Computed values

compound; symmetry; system; functional; remark; substitution energy E_sub [eV]
monoclinic indium germanate; -; Si(Ge), 1 in 6; PBEsol; -; -3.46
Hf-Fe compound HfFe5; No. 216; Cu(Fe) (16-fold site), 1 in 20; PET-OMat-S (machine-learned potential); -; 0.19
calcium lead bromide Ca2PbBr6; -; Se(Br) (next to 1 Ca and 2 Pb) in a sheet, 1 in 18; PBEsol; -; 2.48
AgIn3P2Te2; No. 115; Sb(In) (next to 2 P and 2 Te), 1 in 12; r²SCAN+rVV10; -; 2.08
Sr-Au-Bi compound SrAuBi; No. 194; As(Bi), 1 in 8; r²SCAN-L; doubtful: it includes the strain energy of another functional's geometry; -0.47
La-Zn-Al compound LaZnAl; No. 129; Ga(Al), 1 in 8; r²SCAN; -; -0.18
Ti3In; Pm-3m; Au substituting for In, 1 in 8; BLYP; -; -0.79
Sr-Ga-Sn compound Sr3Ga2Sn3; No. 11; In(Sn) (9-fold site), 1 in 12; PBEsol; -; 0.38
Cr-Co-Ni compound Cr2Co3Ni3; No. 47; Fe(Ni) (next to 6 Co, 4 Cr and 2 Ni), 1 in 12; MACE-MPA-0 (machine-learned potential); -; 0.08
yttrium orthoaluminate perovskite; -; Pb(Y), 1 in 8; PBEsol; -; 7.67
Ba-In compound Ba3In5; No. 194; Ga(In) (3-fold site), 1 in 20; MACE-MPA-0 (machine-learned potential); -; 0.10
Mg2HgSe3; Cc; Tl substituting for Hg, 1 in 6; r²SCAN; -; 0.45